First-principles data

formula; system; method; remark; O K-edge absorption onset shift relative to the same atom without the defect [eV]; O K-edge absorption centroid shift relative to the same atom without the defect [eV]
amorphous InGaZnO4 of low density (5.24 g/cm³); "O atom (neighbours Ga at 1.87 Å (which has 4 O), In at 2.03 Å (5 O), In at 2.19 Å (5 O); 2.39 Å from the defect) at an O vacancy (charge +2; the missing O was bonded to 1 In and 2 Zn; nearest metals Zn at 2.2 Å, In at 2.4 Å, Zn at 3.0 Å, Ga at 3.1 Å and Ga at 3.2 Å)"; r2SCAN with half a core hole; "such values missed their lab check; a learned potential made the glass"; -0.90; -0.48